DFT results

Task: estimate the RPBE result for the MnP-type NiSi (110) twin boundary with Cu in place of Ni (1.47 solute atoms per nm²) (remark: not checked against measurements).
Answer: E_seg at the most stable site vs. the same site type in bulk NiSi (negative if bound) -0.26 eV